Task: estimate the r2SCAN result for the (510) surface of Sc4V6C9 [C2/m].
Answer: surface energy 1.38 J/m²

Task: estimate the r2SCAN result for ScRhSe [F-43m].
Answer: shear modulus 39 GPa and Young's modulus 107 GPa

Task: estimate the HSE06 result for ScTi3Sn7SbO16 [P21].
Answer: calculated band gap 2.11 eV

Task: estimate the HSE06, with the vacuum from r²SCAN+rVV10 result for KVO2(SO4)·3H2O (0 0 1) [P21, No. 4].
Answer: electron affinity by HSE06 at the most stable face 3.83 eV

Task: estimate the r2SCAN result for Ir10Au22Be15 [P2/m].
Answer: shear modulus 39 GPa and Young's modulus 109 GPa

Q: What does r²SCAN+rVV10 give for rubidium scandium telluride (RbSc3Te5) [C2/m, No. 12]?
A: The calculated band gap is 0.70 eV.

Q: What does PBEsol give for Co6Ir2Ga7Al2 intermetallic [P-3m1, No. 164]?
A: The volume is 12.7 Å³ per atom.

Task: estimate the HSE06+D3 result for lutetium aluminum telluride (LuAlTe3) [Cmc21, No. 36].
Answer: formation energy -1.00 eV per atom

Q: What does r2SCAN give for Fe3 Ge1 Mn2 Si2 (0 1 0) [Cmcm, No. 63]?
A: The work function is 4.72 eV.

Task: estimate the r2SCAN result for manganese nickel germanide (MnNiGe) [P-62m, No. 189].
Answer: volume 13.2 Å³ per atom

Q: What does the study of doping limits (r²SCAN+rVV10, against HSE06's band edges) give for barium gallium selenide (BaGa4Se7) [Pmn21, No. 31]?
A: The p-type doping limit above the valence-band top is -0.07 eV, the n-type doping limit below the conduction-band bottom is 0.75 eV and the higher doping limit is 0.75 eV.

Q: What does r2SCAN give for lutetium ruthenium tungsten oxide (Lu15RuW8O48) [P2, No. 3]?
A: The volume is 11.9 Å³ per atom.

Task: estimate the r2SCAN result for the (10-13) surface of samarium zirconium nitride (SmZr2N3) [P-3m1, No. 164].
Answer: work function 2.30 eV

Task: estimate the r2SCAN result for ordered Ba0.5Sr0.5Hf0.25Zr0.75O3 [P21/c, No. 14].
Answer: net magnetic moment 0.00 μB per atom

Q: What does r2SCAN give for the (10-12) surface of Sc3HfOs8 intermetallic [P3m1, No. 156]?
A: The surface energy is 2.59 J/m².

Task: estimate the r2SCAN result for β′-YMg7 (1 1 0).
Answer: surface energy 0.78 J/m²